DFT results

CH2OH* dissociation to CHOH* + H* on O/Ru(0001) with 3.9 O atoms/nm², surface cell area 1.02 nm²
functional: r2SCAN+rVV10//rev-vdW-DF2
remark: not checked against measurements
reaction energy (each species adsorbed separately): -0.19 eV

bare Rh(111) surface, reaction H2 → H* + H*, 0.99 nm² supercell
functional: r2SCAN+rVV10
remark: not checked against measurements; r2SCAN+rVV10's magnetism here may be an artefact
reaction energy (from the separated reactants to the adsorbed products): -1.24 eV

the reaction Mo(PhEt)2* + O* → Mo(PhEt)* + cyclo[C(CH2CH3)CHCH(O)CHCHCH]* on Mo(111), PhEt: ethylbenzene
functional: RPBE//rev-vdW-DF2
remark: this method puts whole depositions too far uphill
reaction energy (each species adsorbed separately): -2.34 eV

the reaction BHCl2* → BCl2* + H* on Ni(111)
functional: RPBE//rev-vdW-DF2
remark: not checked against measurements
reaction energy (each species adsorbed separately): -0.13 eV

the reaction NH2N* → NHN* + H* on Ir(211)
functional: optB88-vdW//rev-vdW-DF2
remark: not checked against measurements
reaction energy (each species adsorbed separately): -0.34 eV

amorphous SiO2 at 4.1 OH per nm² with surface O-MoO2Br* formed via O-H* + MoO2Br2 → O-MoO2Br* + HBr, reaction MoO2Br* + H2 → MoHO2* + HBr, 1.45 nm² supercell
functional: rev-vdW-DF2//r2SCAN+rVV10
remark: not checked against measurements; one patch of a glass that a learned potential made; the reference surface relaxed to a lower form; the slab has a lower form
reaction energy (from the separated reactants to the adsorbed products): 1.09 eV
reaction energy (from the separated reactants to the separated products): 1.38 eV
desorption energy of the gaseous product: 0.30 eV

(2×1) Si(100) with Br on every dimer atom, one each, etch step (*Si)2SiBr2 → the surface without it + SiBr2(g) (SiBr2 leaving; once the site has reacted with 1 HBr), 1.18 nm² surface cell
functional: RPBE//r2SCAN+rVV10
remark: not checked against measurements; includes the strain of a crowded layer
reaction energy (to the adsorbed products, before desorption): 0.80 eV

NH2/NH-terminated β-Si3N4(0001) (6.0 and 6.0 nm⁻², respectively), etch step (*N)2SiF2 + NH3(g) → (*N)SiF2(NH2) + *NH (NH3 breaking the Si-N back bond; once the site has reacted with 1 HF; the site also has a dative bond to *NH2), 1.50 nm² surface cell
functional: HSE06-D3(BJ)//r2SCAN+rVV10
remark: not checked against measurements; other bonds change too
reaction energy (from the separated reactants to the product): -0.49 eV
reaction energy (from the separated reactants to the product, at the best site found): -0.55 eV